YMn4B in P6/mmm
functional: DFT (r2SCAN)
yttrium 4d occupation number per atom: 2.2
Y 4d-band center vs. EF (occupied states): -2.19 eV
manganese 3d occupation number per atom: 5.7
Mn 3d-band center vs. EF (occupied states): -2.72 eV
boron 2p occupation number per atom: 2.8
B 2p-band center vs. EF (occupied states): -3.47 eV

Ag4ZnGa2 in Immm, #71
functional: DFT (r2SCAN)
silver 4d occupation number per atom: 9.8
Ag 4d-band center vs. EF (occupied states): -5.18 eV
zinc 3d occupation number per atom: 10
Zn 3d-band center vs. EF (occupied states): -7.69 eV
gallium 4s occupation number per atom: 1.3
Ga 4s-band center vs. EF (occupied states): -5.86 eV

K2Cu2HfTe4 in C222, #21
functional: r²SCAN+rVV10
potassium 3p occupation number per atom: 6.0
band center ε_3p − E_VBM of occupied K states: -14.57 eV
copper 3d occupation number per atom: 9.8
band center ε_3d − E_VBM of occupied Cu states: -2.25 eV
hafnium 5d occupation number per atom: 3.1
tellurium 5s occupation number per atom: 1.8

TiCoSn in Pnma
functional: DFT (r2SCAN)
titanium 3d occupation number per atom: 3.0
Ti 3d-band center vs. EF (occupied states): -1.92 eV
cobalt 3d occupation number per atom: 7.9
Co 3d-band center vs. EF (occupied states): -2.39 eV
tin 5s occupation number per atom: 1.4
Sn 5s-band center vs. EF (occupied states): -8.38 eV

UAuGa in P63/mmc
functional: DFT (r2SCAN)
uranium 6d occupation number per atom: 2.8
U 6d-band center vs. EF (occupied states): -3.36 eV
uranium 5f occupation number per atom: 3.0
U 5f-band center vs. EF (occupied states): -0.88 eV
gold 5d occupation number per atom: 9.4
Au 5d-band center vs. EF (occupied states): -5.43 eV

TlFeBr3 in Pnma, #62
functional: r²SCAN+U+rVV10
thallium 6s occupation number per atom: 1.9
band center ε_6s − E_VBM of occupied Tl states: -3.56 eV
thallium 6p occupation number per atom: 0.9
iron 3d occupation number per atom: 6.2
band center ε_3d − E_VBM of occupied Fe states: -3.68 eV
bromine 4p occupation number per atom: 5.5

C15 HfW2
functional: DFT (r2SCAN)
hafnium 5d occupation number per atom: 3.0
Hf 5d-band center vs. EF (occupied states): -1.82 eV
tungsten 5d occupation number per atom: 5.0
W 5d-band center vs. EF (occupied states): -2.42 eV

Pr4B4O11F2 in C2/c, #15
functional: DFT (r2SCAN)
praseodymium 5d occupation number per atom: 1.1
band center ε_5d − E_VBM of occupied Pr states: -2.92 eV
boron 2p occupation number per atom: 1.0
band center ε_2p − E_VBM of occupied B states: -4.68 eV
oxygen 2p occupation number per atom: 4.9
band center ε_2p − E_VBM of occupied O states: -2.50 eV